At the rev-vdW-DF2 level, the point defect Va(N)[0] (site 3 of 3) in ordered Hf0.6Zr0.4N [C2/m] (supercell of 30 atoms) shows a density of states N(E) averaged over approximately EF ± 0.4 eV of 0.337 states/eV per atom.
According to revPBE, CrMoN2 (chromium molybdenum nitride) [P63/mmc] has a density of states N(E) averaged over approximately EF ± 0.4 eV of 0.610 states/eV per atom.
According to DFT (LDA), the point defect Cl(O) in O1-CoO2 (1 out of 18) has a density of states N(E) averaged over approximately EF ± 0.4 eV of 0.871 states/eV per atom, an electron spin polarization in an energy window around EF of -34.83 %, a net spin magnetic moment per cell of 5.871 μB and a maximum spin magnetic moment on a single atom of 0.595 μB.
According to PBE+D3, a (10-10) film of Mg2ZnO3 (about 10 Å thick ({211} on the underlying cubic axes), with Cd for the outermost Mg) has a vacuum work function of 5.14 eV.